{"formula": "MgBi₄O₈", "sg": "P1̄, triclinic", "case": "-2% biaxial strain in the (001) plane", "xc": "PET-OMAD-S+D3(BJ) (machine-learned potential)", "energy relative to the unstrained structure [meV per atom]": 6.934, "mean in-plane stress σ∥ (positive = tensile) [GPa]": -3.912}
{"formula": "GaAs", "sg": "P42/mnm", "case": "+2.4% biaxial strain in the (001) plane", "xc": "PET-OMat-S (machine-learned potential)", "energy relative to the unstrained structure [meV per atom]": 9.451, "mean in-plane stress σ∥ (positive = tensile) [GPa]": 2.391}
{"formula": "Ge₃Si", "sg": "Pmma, orthorhombic", "case": "+3% biaxial strain in the (010) plane", "xc": "rSCAN", "energy relative to the unstrained structure [meV per atom]": 21.77, "mean in-plane stress σ∥ (positive = tensile) [GPa]": 4.835}
{"formula": "Ag₈Al", "sg": "I4/mmm, tetragonal", "case": "-3% biaxial strain in the (110) plane", "xc": "SevenNet-l3i5 (machine-learned potential)", "energy relative to the unstrained structure [meV per atom]": 8.079, "mean in-plane stress σ∥ (positive = tensile) [GPa]": -2.686}
{"formula": "AgBC4N4", "sg": "P-43m", "case": "+2.25% uniaxial strain along [111]", "xc": "DFT (LDA)", "energy relative to the unstrained structure [meV per atom]": 0.388, "σ (uniaxial, tension positive) [GPa]": 0.315}
{"formula": "VCoGe", "sg": "P6₃/mmc, hexagonal", "case": "-0.8% biaxial strain in the (0001) plane", "xc": "vdW-DF3-opt1", "energy relative to the unstrained structure [meV per atom]": 2.207, "mean in-plane stress σ∥ (positive = tensile) [GPa]": -3.534}
{"formula": "Mg₂Zn₃Te₅", "sg": "I4̄m2, tetragonal", "case": "+1.5% uniaxial strain along [110]", "xc": "DFT-r2SCAN", "energy relative to the unstrained structure [meV per atom]": 0.727, "σ (uniaxial, tension positive) [GPa]": 0.516}
{"formula": "Föppl-structure LiO", "case": "+1.6% biaxial strain in the (10-10) plane, other dimensions held", "xc": "DFT-PBEsol", "energy relative to the unstrained structure [meV per atom]": 2.145, "mean in-plane stress σ∥ (positive = tensile) [GPa]": 2.783}
{"formula": "PtNi4", "sg": "I4/m", "case": "-4.5% uniaxial strain along [110], other dimensions held", "xc": "MEAM (force field)", "energy relative to the unstrained structure [meV per atom]": 25.27, "σ (uniaxial, tension positive) [GPa]": -16.23}
{"formula": "AuAg2", "sg": "C2/m", "case": "-2.25% biaxial strain in the (001) plane", "xc": "EAM (force field)", "energy relative to the unstrained structure [meV per atom]": 7.995, "mean in-plane stress σ∥ (positive = tensile) [GPa]": -3.572}
{"formula": "HfPtSe₃Te", "sg": "P3m1, trigonal", "case": "+1.5% biaxial strain in the (0001) plane, other dimensions held", "xc": "optB88-vdW", "energy relative to the unstrained structure [meV per atom]": 5.127, "mean in-plane stress σ∥ (positive = tensile) [GPa]": 2.117}
{"formula": "Al₃NAs₂", "sg": "I4̄m2, tetragonal", "case": "+0.75% uniaxial strain along [110]", "xc": "DFT-PBEsol", "energy relative to the unstrained structure [meV per atom]": 0.355, "σ (uniaxial, tension positive) [GPa]": 0.876}
{"formula": "Cd₆Te₅Se", "sg": "Cm, monoclinic", "case": "+1.5% biaxial strain in the (010) plane", "xc": "MACE-MPA-0 (machine-learned potential)", "energy relative to the unstrained structure [meV per atom]": 2.721, "mean in-plane stress σ∥ (positive = tensile) [GPa]": 0.823}
{"formula": "PbNb2O6", "sg": "C2/m", "case": "+1.5% biaxial strain in the (001) plane", "xc": "DFT-PBEsol", "energy relative to the unstrained structure [meV per atom]": 3.924, "mean in-plane stress σ∥ (positive = tensile) [GPa]": 2.832}
{"formula": "ZrAuIn", "sg": "F4̄3m, cubic", "case": "-0.75% biaxial strain in the (111) plane", "xc": "DFT-r2SCAN", "energy relative to the unstrained structure [meV per atom]": 1.810, "mean in-plane stress σ∥ (positive = tensile) [GPa]": -1.725}
{"formula": "InSb", "case": "+4.5% biaxial strain in the (111) plane", "xc": "DFT-PBEsol", "energy relative to the unstrained structure [meV per atom]": 34.48, "mean in-plane stress σ∥ (positive = tensile) [GPa]": 3.232}